Formula	Symmetry	System	Functional	Workfunction [eV]
WGeAs (001) surface	C2/m, no. 12	-	r²SCAN	5.14
Co5Ni3 (111) surface	Cmmm, no. 65	-	r²SCAN	4.59
CaNi2Ge2	I4/mmm	(103) surface, no spin	r²SCAN+rVV10	4.03
Pd4Cu3Al2 (116) surface	I4/mmm, no. 139	-	r²SCAN	4.52
La3ZnO	Pm-3m	(111) surface	r²SCAN+rVV10	3.20
Ba7Sn3O2 (110) surface	Cmmm, no. 65	-	r²SCAN	2.03
Y6IrS5	C2/m	(10-1) surface	r²SCAN	2.85
TaW (110) surface	Cmmm, no. 65	-	r²SCAN+rVV10	4.53
Fe2C	Pnnm	(110) surface	r²SCAN	4.15
Ti3O2 (11-23) surface	R-3c, no. 167	-	r²SCAN	3.61
ordered Hf0.5Zr2.5Si2 (120) surface	P4/m, no. 83	-	r²SCAN	3.70
Sr6Sb3O (110) surface	Cmc21, no. 36	-	r²SCAN+rVV10	2.66
perovskite SrFeO3 (110) surface	-	-	r²SCAN	5.77
Er2Ni2Sn (100) surface	P4/mbm, no. 127	no spin	r²SCAN	3.11
PuNi3-type YIr3 (01-15) surface	-	-	r²SCAN	4.22
La3Pd4Ge4 (112) surface	Immm, no. 71	-	r²SCAN	3.59